DFT results

We ran GGA-PBEsol on a wurtzite GaAs(101̄0) slab [No. 186] (10.4-Å-thick slab) and found that its ionization potential is 4.94 eV. As measured, GaAs (phase not stated) has an ionisation energy of 5.47 eV (photothreshold).

When an AlScGaN₃(110) slab [No. 107] (4.3-Å-thick slab) is calculated with vdW-DF, the ionization potential is 4.11 eV.

We ran HSE06+D3(BJ) on an Al₃PAsSb(112̄0) slab [No. 156] (6.2-Å-thick slab) and found that its ionization potential is 5.56 eV.

We ran SCAN on a sheet of HfSSe (remark: doubtful) and found that its ionization potential is 6.88 eV.

We ran GGA-PBEsol on a (0001) film of AlN (about 15 Å thick, with Sc for the outermost Al) and found that its ionization potential is 3.65 eV.

When a two-dimensional (2D) nanosheet of BiSbTe₃ [No. 160] (1 monolayer) is calculated with PBE+D3(BJ) (remark: doubtful), the ionization potential is 5.04 eV.

We ran PBE+D3(BJ) on a sheet of PtO2 [P63mc] (1 layer) and found that its ionization potential is 7.00 eV.

We ran PBE+D3 on the (110) surface plane of roquesite (CuInS₂) (3.9-Å-thick slab) and found that its ionization potential is 5.42 eV. When CuInS2 (I-42d) is measured, the ionisation energy is 5.05 eV.

We ran HSE on the (001) surface plane of iron pyrite (FeS₂) (10.6-Å-thick slab) (remark: doubtful) and found that its ionization potential is 6.08 eV.

When the (11-20) surface of NaLaOSe [R3m] (10.0 Å film) is calculated with GGA-PBE, the ionization potential is 4.22 eV.

When a sheet of MnBi2Te4 [R-3m] (1 layer) is calculated with PBE+D3(BJ) (remark: not the ground state), the ionization potential is 4.66 eV.

When an InAl₂Sb₃(112̄0) slab [No. 156] (4.4-Å-thick slab) is calculated with HSEsol, the ionization potential is 5.50 eV.